DFT results

We ran r²SCAN+rVV10 on the (0 1 0) surface of As₂Ba₂Ge (P2₁/c) (top layer Ba, then Ba and 2 As, from the bulk band edges) and found that its CBM depth below vacuum is 2.0 eV.
We ran HSE06 hybrid DFT on the (001) surface of Ruddlesden-Popper SrLa2Al2O7 (I4/mmm) (ending in O over La, from the bulk band edges) and found that its CBM depth below vacuum is 0.5 eV.
We ran r²SCAN+rVV10 on the (0001) surface of S₃SeW₂ (P-6m2) (top layer S, then W, S and Se, from the bulk band edges) and found that its CBM depth below vacuum is 4.2 eV.
When the (0 0 1) surface of Ba₂CuH₆O₆ (P2₁/c) (top layer O, then 2 H, Cu, half a layer of H and O, from the bulk band edges) is calculated with r2SCAN meta-GGA, the CBM depth below vacuum is 3.0 eV.
When the (100) surface of HoVO4 (I41/amd) (ending in O over HoVO2, from the bulk band edges) is calculated with r2SCAN meta-GGA (remark: 4f levels left out), the CBM depth below vacuum is 4.7 eV.
We ran HSE06 hybrid DFT on the (0 1 0) surface of triclinic CoO₆V₂ (top layer 3 O, then V, from the bulk band edges) and found that its CBM depth below vacuum is 5.3 eV.
We ran r²SCAN+rVV10 on the (001) surface of MoO2(NO3)2 (P21/c) (ending in O over N, from the bulk band edges) and found that its CBM depth below vacuum is 5.4 eV.
We ran HSE06 hybrid DFT on the (0001) surface of La₂MgO₆V (R-3) (top layer LaO₃, then V, from the bulk band edges) and found that its CBM depth below vacuum is 1.9 eV.